Simulation summary

LDA on r²SCAN+rVV10 geometries predicts that the 180° polarization domain wall on the (010) plane of orthorhombic Hf₀.₉₆₄La₀.₀₁₈Ta₀.₀₁₈O₂ (space group No. 29, Pca2_1) (with the tetragonal pattern reversed and the polar layers in register, which is locally Pbca, one random arrangement of 168 sites) (remark: not checked against measurements; its three steps pass no La) has a mean barrier for the wall to move one step, held flat (with oxygen crossing the cation plane) of 300 mJ/m². r²SCAN + T-matrix and Boltzmann transport gives Zn substituting for Be (Zn_Be) in wurtzite BeO (charge -2, no free-carrier scattering, 1e20 defects/cm³) (remark: this method missed its lab check on dopants that give free carriers; the defect's scattering is probably a little low) an average inverse relaxation time for phonon-defect scattering at 3 THz (force-constant change ΔK only) of 3.8 ns⁻¹, an average inverse relaxation time for phonon-defect scattering at 4 THz (force-constant change ΔK only) of 18 ns⁻¹, an average inverse relaxation time for phonon-defect scattering at 6 THz (force-constant change ΔK only) of 220 ns⁻¹, an average inverse relaxation time for phonon-defect scattering at 8 THz (force-constant change ΔK only) of 190 ns⁻¹, an average inverse relaxation time for phonon-defect scattering at 12 THz (force-constant change ΔK only) of 190 ns⁻¹ and an average inverse relaxation time for phonon-defect scattering at 16 THz (force-constant change ΔK only) of 260 ns⁻¹. r²SCAN+rVV10 gives SiMe3(NMe2) adsorbed on diamond(100)-(2×1), with one H on each dimer atom (coverage 0.99 per nm², intact) an E_def,surf of 0.00 eV, a deformation energy of the adsorbate of 0.01 eV, an adsorbate-surface interaction energy E_int at the adsorbed geometry of -0.53 eV and an adsorption energy contribution from nonlocal vdW correlation of -0.43 eV. RPBE//rev-vdW-DF2 predicts that AlH₂Cl* dissociation to AlH₂* + Cl* at the (110) surface of tungsten (remark: this method puts whole depositions too far uphill) has a reaction energy with each species adsorbed separately of 0.33 eV. DD-PBE0 on HSE06 geometries predicts that Mg substituting for Si next to N substituting for O (Mg_Si–N_O) in alpha-quartz SiO₂ (charge +1, spin 1, about C1 symmetry, nucleus: Mg with 4 O at 1.84 to 2.19 Å, part of the defect, 3.49 Å from the atom with the most spin) (remark: the isotropic part lacks core polarization) has an isotropic part of the ²⁵Mg hyperfine tensor of 0.08 MHz and a ²⁵Mg axial hyperfine parameter b (A∥ = a + 2b) of -0.10 MHz. LAK on r²SCAN geometries predicts that a Zn atom (bonded to 3 O; 3.53 Å from the defect) at interstitial H (charge -1; as H on metal; nearest metals Zn at 1.7 Å, Zn at 1.7 Å, Zn at 2.9 Å, Ga at 3.0 Å and Zn at 3.3 Å) in amorphous In-Ga-Zn oxide (In:Ga:Zn = 1:3:6) (remark: such values missed their lab check; a learned potential made the glass; usually not the lowest form at this charge; includes a lasting rearrangement of the glass) has an electric quadrupole interaction constant C_Q(⁶⁷Zn) of 57.8 MHz. HSE06 on r²SCAN geometries predicts that an In atom (bonded to 6 O; 2.60 Å from the defect) at interstitial H (charge +1; as a hydroxyl; nearest metals Zn at 2.3 Å, Zn at 2.3 Å, Zn at 2.5 Å, In at 2.6 Å and Ga at 2.9 Å) in InGaZnO₄ in the amorphous state (remark: such values missed their lab check, which had only other elements; a learned potential made the glass) has a ¹¹⁵In NMR quadrupolar coupling parameter C_Q of 246 MHz. PBE0-D3(BJ) gives gaseous MoCl5(AsH3) a molecular dipole of 2.89 D, an E(HOMO) of -7.39 eV, a calculated HOMO-LUMO energy gap of 2.58 eV, a ZPE of 82.5 kJ mol⁻¹, an absolute entropy at 298 K (standard state) of 496 J/(mol K) and a calculated harmonic wavenumber of the strongest IR absorption band of 377 1/cm. GGA-PBEsol gives a free-standing 3.02 nm thick (111) film of Co-Al compound CoAl (Pm3̄m) (37 atomic layers, both faces Al-terminated) a relaxed interlayer spacing d_1,2 (layers numbered from the top) of 0.885 Å, a relaxed interlayer spacing d_2,3 (layers numbered from the top) of 0.648 Å and a relaxed interlayer spacing d_3,4 (layers numbered from the top) of 0.939 Å. r²SCAN+rVV10 gives the etch step (*Ge)GeF3 + HF(g) → *GeH + GeF4(g) (HF breaking the last Ge-Ge back bond; once the site has reacted with 2 HF) on H/Ge(111) at a coverage of one H on every top-layer Ge atom (1.25 nm² cell) (remark: this method missed its lab check on barriers; a barrierless path may exist; other bonds change too) a forward barrier from the adsorbed state of 1.98 eV and an ETS (relative to separated reactants) of 1.57 eV. r²SCAN+rVV10 predicts that non-polar orthorhombic (Pbcn) HfO2 with Cd on 3.12% of the cation sites and compensating vacancies on 1.56% of the O sites (stress-free, one quasi-random Hf31CdO63 cell) has an effective CN of Cd of 4.9, a mean bond distance of Cd to its bonded neighbours of 2.218 Å, an effective CN of Hf of 5.8, a mean bond distance of Hf to its bonded neighbours of 2.077 Å, an effective CN of O of 2.9 and a mean bond distance of O to its bonded neighbours of 2.080 Å. r²SCAN gives InAs (F-43m) with Cd on 1.56% of the In sites (2.8×10²⁰ cm⁻³) (periodic array of neutral dopants, at the undoped r2SCAN+rVV10 lattice, no spin-orbit coupling) (remark: the same calculation in HSE06 missed its lab check) a blue shift of the absorption edge of 0.236 eV, a hole conductivity effective mass of 0.480 m0 and an unscreened plasma energy ħω_p of 0.893 eV. TASK gives an O vacancy near the Al₂O₃/4H-SiC(0001) interface (2.9 Å into the amorphous Al2O3 from interface 1, the Si face, (0001), of 4H-SiC against Al2O3, at a site bonded to 3 Al) (remark: one site in one model; shallow levels aren't counted; includes a wider rearrangement of the stack; a lower structure may be missing) a favored charge state with the Fermi energy at the 4H-SiC VBM of 2 e and a q(EF = EC), 4H-SiC of 0.00 e. transition-state theory on HSE06-D3(BJ)//r²SCAN+rVV10 predicts that the etch step F2(g) → F (on a further Si and a further Si) + F (on a further Si), with the surface's Si-Si parted (the first reaction of F2 near the Ge-Si back bond of (*Si)GeF3; once the site has reacted with 2 F2; Ge in place of the reacting Si atom) on (2×1) Si(100) with F on every dimer atom, one each (1.18 nm² cell) (remark: r2SCAN+rVV10 missed its lab check on barriers; another bond may react more easily; the saddle may be that of another motion) has a log10 of the rate per empty site in s⁻¹ for gas-phase reactant at 1 Torr crossing the barrier at 25 °C of 1.7, a log10 of the rate per empty site in s⁻¹ for gas-phase reactant at 1 Torr crossing the barrier at 250 °C of 2.4 and a log10 of the rate per empty site in s⁻¹ for gas-phase reactant at 1 Torr crossing the barrier at 600 °C of 2.9. scalar-relativistic r²SCAN predicts that an isolated pair of neutral Mg and Rh atoms (lowest electronic state found) has a HOMO eigenvalue at an interatomic distance of 1.8 Å of -4.34 eV, a HOMO eigenvalue at an interatomic distance of 2 Å of -4.04 eV and a HOMO eigenvalue at an interatomic distance of 2.2 Å of -3.89 eV. HSE06 gives missing O atom with Se added, near the boundary of amorphous SiO₂ on amorphous InGaZnO₄ (model 2) (0.5 Å into the amorphous InGaZnO4 from interface 1) (remark: one site in one model; a metastable level; includes a wider rearrangement of the stack; this method missed its lab check) an ε(+1/0) − E_VBM, a-InGaZnO₄ of 1.17 eV. RPBE on rescaled rev-vdW-DF2 geometries gives H diffusion from a deeper to a shallower site at Co/Si-terminated CoSi(100) (the most weakly bound atom of an adsorbed layer of 10.3 H atoms/nm² (8 per cell), with the others left on the surface, from its most stable site up to 2.15 Å deep to that on the surface) (remark: not checked against measurements; metastable, as a structure with two adatoms bonded lies lower) an effective barrier for the overall process, ZPE not included of 0.01 eV. r²SCAN+rVV10//rev-vdW-DF2 gives adsorbed CF₃CHO on Ir(211) (remark: the same calculation in rev-vdW-DF2 missed its lab check on binding energies) a harmonic free energy of adsorption at 10 Pa and 200 °C of -0.84 eV, a harmonic free energy of adsorption at 10 Pa and 300 °C of -0.56 eV and a harmonic free energy of adsorption at 10 Pa and 400 °C of -0.28 eV. ωB97M(2)//PBE0-D3(BJ) gives the gas-phase reaction Hf(NMe2)3(OMe) → HfH(NMe2)3 + HCHO (remark: not checked against measurements; the saddle lies below the separated products) an enthalpy of activation at 298 K (one step) of 235.4 kJ mol⁻¹. RPBE ΔSCF on r²SCAN+rVV10 geometries gives a C atom (bonded to H, 2 C and Zr; one of 5 alike) of intact adsorbed ZrCp(NMe2)3 on clean TiN(100) (coverage 0.86 per nm²) (remark: not checked against measurements; the hole is probably overscreened in this small cell; a charge-transfer final state, so the main line may lie higher) a core-level C 1s binding-energy shift (relative to C bonded to H, 2 C and Zr in gaseous ZrCp(NMe2)3, after adding the adsorbate-free surface's work function) of -1.79 eV. B2GP-PLYP-D3(BJ)//ωB97X-D3(BJ) gives the reaction La(NH₂)₂(g) + e⁻ → La(NH₂)⁺(g) + NH₂⁻(g) + e⁻ (remark: not checked against measurements) a 0 K thermochemical threshold energy of 8.53 eV. transition-state theory on rev-vdW-DF2//r²SCAN+rVV10 predicts that Hf(NO3)4 adsorbed on a full inhibitor layer of acetic acid (bound by AcOH → C2H3O2* + ½ H2; 7.6 per nm²), less one molecule per cell, on Ru(0001) (clean surface) (1.57 nm² cell, gas at 10 Pa) (remark: not checked against measurements; the adsorbed precursor has a lower state, perhaps behind a barrier; the adsorbed precursor is ionized, so this holds only at about one per cell; with estimated vibrations) has a log10(equilibrium coverage) of the molecularly adsorbed species at 250 °C, as a fraction of sites and with reactions neglected of -7.0. r²SCAN predicts that 3C-SiC (F-43m) with In on 6.25% of the C sites (3.0×10²¹ cm⁻³) (periodic array of neutral dopants, at the undoped r2SCAN lattice, no spin-orbit coupling) (remark: not checked against measurements; the valence band edge is ill-defined) has a calculated mean energy of the second-lowest impurity band in the gap (above the valence band edge) of 1.48 eV, a calculated bottom of the second-lowest impurity band in the gap (above the valence band edge) of 1.05 eV, a calculated top of the second-lowest impurity band in the gap (above the valence band edge) of 1.90 eV, a filling of the second-lowest impurity band in the gap of 78 %, a share on In of the second-lowest impurity band in the gap of 31 % and a share on In's neighbors of the second-lowest impurity band in the gap of 24 %. B2GP-PLYP-D3(BJ)//ωB97X-D3(BJ) gives the gas-phase dissociative ionization e⁻ + SbCl2(NHMe) → SbCl2 + NHMe⁺ (rearranged) + 2 e⁻ (remark: not checked against measurements) a 0 K thermochemical threshold energy of 8.61 eV. optB88-vdW//r²SCAN+rVV10 predicts that (cyclopentadienyl)tris(dimethylamido)hafnium adsorbed on a full inhibitor layer of pivalic acid (bound by tBuCOOH → C5H9O2* + ½ H2; 3.4 per nm²) on Cu(111) (clean surface) (1.48 nm² cell) (remark: not checked against measurements) has a non-dissociative adsorption energy (negative if bound) of -0.84 eV. LAK on r²SCAN geometries gives an O atom (bonded to 2 Ga and 1 Zn at 1.86 to 1.97 Å) in amorphous indium gallium zinc oxide with an atomic ratio of In:Ga:Zn = 2:2:1 (defect-free, quenched sample 6) (remark: such values missed their lab check; a learned potential made the glass) a C_Q(¹⁷O) of 4.83 MHz. HSE06-D3(BJ)//r²SCAN+rVV10 gives the etch step (*N)2(*NH)Si(NH2) + HF(g) → (*N)(*NH)SiF(NH2) + *NH (HF breaking the Si-N back bond (to *N), with a neighbouring group of the surface as the proton's relay) on β-Si₃N₄(0001) terminated with 6.0 NH₂/nm² and 6.0 NH/nm² (1.50 nm² cell) (remark: not checked against measurements) a binding energy of the reactant on the surface before reaction (negative if bound) of -0.71 eV. HSE06 on r²SCAN geometries gives an O atom (bonded to 2 In and 1 Ga; 3.22 Å from the defect) at interstitial H (charge +1; as a hydroxyl; nearest metals Ga at 2.4 Å, Zn at 2.8 Å, In at 2.8 Å, In at 3.4 Å and In at 3.5 Å) in amorphous indium gallium zinc oxide with an atomic ratio of In:Ga:Zn = 2:3:1 (remark: such values missed their lab check; a learned potential made the glass) a C_Q(¹⁷O) of 5.28 MHz. HSE06 gives a defect of charge +2 consisting of holes self-trapped as a peroxide in an amorphous oxide of indium, gallium and zinc in the atomic ratio 10:1:1 (on atoms within a few Å of an O site at the top of the valence band, originally bonded to In at 2.04 Å, In at 2.06 Å, In at 2.11 Å) (remark: a learned potential made the glass; not checked against measurements, and a related check on crystals missed; one site in one model) a (0/2+) transition level below the conduction band of 1.05 eV and a (0/2+) transition level above the valence band of 0.98 eV. RPBE//rev-vdW-DF2 predicts that the reaction Co(CH2CHCH2)(CO)2* → Co(CO)2* + CH2CHCH2* on Co(0001) has an activation energy from the adsorbed reactant of 0.69 eV. r²SCAN+SOC + Boltzmann transport with a constant mean free path predicts that the Zr-Pt-Al compound ZrPtAl (P6̄2c) (r2SCAN structure) (remark: not checked against measurements) has a transverse ordinary magnetoresistance Δρ/ρ0 (three-axis mean, B × mean free path = 100 T·nm) of 2.6 %, a transverse ordinary magnetoresistance Δρ/ρ0 (three-axis mean, B × mean free path = 1000 T·nm) of 75 %, an orbital Δρ/ρ (B ∥ I, three-axis average, Bℓ = 100 T nm) of 0.91 % and an orbital Δρ/ρ (B ∥ I, three-axis average, Bℓ = 1000 T nm) of 16 %. r²SCAN+rVV10 gives a short-circuited capacitor of tetragonal P4mm PbTiO₃(001) with TiN(001) electrodes (16 cation planes thick, ending in TiO2 below and PbO above, rock-salt TiN strained to fit the film, abrupt single-domain model, polarized away from the top interface, planes counted from the interface that the polarization points away from) (remark: not checked against measurements; the electrode is strained by up to 8.1%) an out-of-plane polar displacement of cations relative to anions in cation layer 13 of 0.31 Å, an out-of-plane polar displacement of cations relative to anions in cation layer 14 of 0.21 Å, an out-of-plane polar displacement of cations relative to anions in cation layer 15 of 0.23 Å and an out-of-plane polar displacement of cations relative to anions in cation layer 16 of 0.09 Å.